Calculated properties

MS1 predicts that a slab model of the (100) surface of La2Rh2Bi (ca. 8 Å thick, in the ordered crystal's own setting, outermost La sites occupied by Nd) has a work function of 2.88 eV. hybrid DFT (HSE06) predicts that the (11-20) surface of Hf2S (P-3m1) (10.3 Å film) has a calculated bandgap energy of 0.00 eV. DFT (r2SCAN) gives the (100) surface of Nb2Fe (I4/mcm) (9.0 Å film) a total magnetic moment per atom of 0.26 μB/atom. DFT (PBEsol) predicts that Na2ZnPH (P21/m) has a lowest ω_opt(Γ) (< 0 if imaginary) of 88.87 1/cm. PET-OMat-S (machine-learned potential) gives the (11-20) surface of IrRhCoCu (P3m1) (5.3 Å film) a surface formation energy of 2.36 J/m2. hybrid DFT (HSE06) gives the monoclinic Sr3Cu2Ga7 (100) surface (C2/m, #12) (13.7 Å thick layer) (remark: doubtful) a density of states within about 0.2 eV of the Fermi energy of 0.309 states/eV per atom. DFT (PBEsol) predicts that cubic Ag4TaNb3O12 (Im-3m, #229) has a formation energy of -1.88 eV atom⁻¹. hybrid DFT (HSE06) gives trigonal InAl3As2Sb2 (P3m1, #156) a calculated maximum gap around the Fermi energy of 0.426 eV and a calculated electronic gap between occupied and empty levels of 0.426 eV.